r²SCAN gives the (100) surface of Cs24SrPr7O24 [Cm] (remark: perhaps lowered by a distortion) a surface energy of 0.25 J/m^2.
r²SCAN+rVV10 predicts that the (311) surface of In8As7P [F-43m] has a surface energy of 0.86 J/m^2.
GGA-PBEsol gives the (10-17) surface of geikielite (MgTiO3) [R-3] a surface energy of 1.09 J/m^2.
r²SCAN predicts that a (110)-oriented Y3O4Br surface [Cmcm, #63] has a surface energy of 0.88 J/m^2.
r²SCAN+rVV10 gives the (101) surface of AuAsTe [C2/m] a surface energy of 0.38 J/m^2.
r²SCAN gives a (201)-oriented BaGe(AsO4)2 surface [C2/m, #12] a surface energy of 0.71 J/m^2.
r²SCAN predicts that the (10-11) surface of YPd6Si4 [P-6m2] has a surface energy of 1.40 J/m^2.
r²SCAN predicts that a (01-11)-oriented HgSb2 surface [P-3m1, #164] (remark: perhaps lowered by a distortion) has a surface energy of 0.27 J/m^2.
r²SCAN gives a (221)-oriented Ca4OsN4 surface [P-1, #2] a surface energy of 0.75 J/m^2.
r²SCAN+D4 gives a (10-13)-oriented Bi4GeTe7 surface [P-3m1, #164] a surface energy of 0.40 J/m^2.
r²SCAN gives a (10-12)-oriented SrMg2N2 surface [P-3m1, #164] a surface energy of 1.05 J/m^2.
r²SCAN gives a (100)-oriented YHf3BN3 surface [Pm-3m, #221] a surface energy of 1.58 J/m^2.